| formula | space group | method | remark | result |
|---|---|---|---|---|
| hexagonal NbCs3Cl8 | P63mc, hexagonal | r2SCAN+rVV10 | - | C11 24.3 GPa; C12 14.4 GPa; C13 7.7 GPa; C33 22.8 GPa; C44 4.9 GPa |
| triclinic Al11Co4 | P-1, triclinic | DFT (r2SCAN) | - | C45 0.5 GPa; C46 -7.7 GPa; C56 -6.2 GPa |
| monoclinic Er5B2O6F9 | C2/c, monoclinic | DFT (r2SCAN) | - | C44 78.7 GPa; C55 57.3 GPa; C66 65.4 GPa; C15 18.0 GPa; C25 -10.9 GPa; C35 -5.2 GPa |
| monoclinic CHF2KO4S2 | P21/c, monoclinic | r2SCAN+rVV10 | - | C46 -0.4 GPa |
| triclinic CrGaF3 | P-1, triclinic | r2SCAN+U+rVV10 | - | C24 -7.4 GPa; C25 -2.9 GPa; C26 -1.3 GPa; C34 -0.4 GPa; C35 -10.9 GPa; C36 -3.7 GPa |
| triclinic C16H14O10 | P-1, triclinic | r2SCAN+rVV10 | - | C44 7.8 GPa; C55 11.0 GPa; C66 16.3 GPa; C14 4.1 GPa; C15 -1.2 GPa; C16 -12.7 GPa |
| orthorhombic TaMgBaN3 | Cmcm, orthorhombic | DFT (r2SCAN) | elastically unstable | C11 328 GPa; C12 51.7 GPa; C13 36.1 GPa; C22 217 GPa; C23 64.9 GPa; C33 370 GPa |
| monoclinic MnAg2F8 | C2/m, monoclinic | r2SCAN+U | - | C46 3.4 GPa |